## Nb3IrNi2 [P4/mmm]
DFT-PBEsol results
volume per atom: 14.5 A^3/atom

## monoclinic SnPbMg2SeTe3 [Pm, no. 6]
SevenNet-l3i5 (machine-learned potential) results
Voigt–Reuss–Hill shear modulus: 9.21 GPa
modulus of elasticity (Hill average): 24.98 GPa
VRH Poisson's ratio: 0.356
polycrystalline P-wave velocity: 2.828 km s⁻¹
isotropic aggregate VS: 1.339 km s⁻¹
θD from the mean sound velocity: 138.8 K

## cubic TaW2Ru [F-43m, no. 216]
r2SCAN+rVV10 results
density of states within about 0.2 eV of the Fermi energy: 0.668 states/eV per atom
mean Fermi velocity ⟨vF⟩: 4.292 10⁵ m/s
unscreened plasma energy averaged over polarisation directions: 5.184 eV
ρ0λ averaged over transport directions: 9.423 10⁻¹⁶ Ω m²

## tetragonal TiIn3 [I4/mmm, no. 139]
DFT-PBEsol results
frequency of the lowest Γ-point optical mode (negative values denote imaginary frequencies): 82.74 cm^-1

## rhombohedral PbSi4C5 [R3m, no. 160]
HISS results
theoretical minimum direct band gap: 2.404 eV

## monoclinic Y2S3 [C2/m, no. 12]
DFT (r2SCAN) results
mean interatomic distance between sulfur and its 4 nearest neighbouring atoms: 2.748 Å

## rhombohedral GeBi2SeTe3 [R3m, no. 160], +1.2% isotropic strain within the (11-20) plane
r2SCAN+rVV10 results
length of lattice vector a: 4.297 Å
unit-cell edge length c: 42.10 Å
density ρ: 7.114 g/cm^3
mean NN distance: 2.958 Å
min. Ge–1NN distance: 2.827 Å
first-shell Ge bond distance (max.): 3.259 Å

## trigonal SrLaAg2As2 [P-3m1, no. 164]
hybrid DFT (HSE06) results
remark: doubtful: it includes the strain energy of another functional's geometry
ΔHf: -0.90 eV atom⁻¹

## Zr2N2O [I4/mmm]
DFT (LDA) results
remark: doubtful: it includes the strain energy of another functional's geometry
ΔHf: -2.43 eV atom⁻¹

## monoclinic AcLaTl2SeS3 [Pm, no. 6]
MACE-MPA-0 (machine-learned potential) results
Voigt–Reuss–Hill shear modulus: 17.28 GPa
modulus of elasticity (Hill average): 43.70 GPa
highest phonon frequency at q = 0 for the cell used in the calculation: 229.4 cm^-1
mixing enthalpy with respect to P2/m AcLaTl2Se4 and P2/m AcLaTl2S4: -2.548 meV atom⁻¹
VRH Poisson's ratio: 0.265
polycrystalline P-wave velocity: 2.947 km s⁻¹

## MgScTa [I4mm]
LDA+SOC results
volume per atom: 19.6 A^3/atom

## Al2TeSe4 [I4/m]
DFT (LDA) results
remark: without LO-TO splitting
highest Γ-point phonon frequency: 410 cm^-1

## orthorhombic Mg2NbO3 [Immm, no. 71], lattice fixed to that of Mg2VO3
DFT (r2SCAN) results
density of states within about 0.4 eV of the Fermi energy: 0.325 states/eV per atom
highest phonon frequency at q = 0 for the cell used in the calculation: 601.5 cm^-1

## orthorhombic Zr3Sn [Cmcm, no. 63], lattice fixed to that of Ti3Sn
r2SCAN+SOC results
density of states within about 0.2 eV of the Fermi energy: 0.574 states/eV per atom

## tetragonal Pb4CGe3 [P-4m2, no. 115]
MS2 results
density of states within about 0.2 eV of the Fermi energy: 0.247 states/eV per atom

## orthorhombic Sr4InGa5Si2 [Imm2, no. 44]
PET-OMat-S (machine-learned potential) results
frequency of the lowest Γ-point optical mode (negative values denote imaginary frequencies): -59.09 cm^-1